Computed values

BaSr2La4O9 in R3 / MACE-MPA-0 (machine-learned potential) / enthalpy of formation -3.22 eV atom⁻¹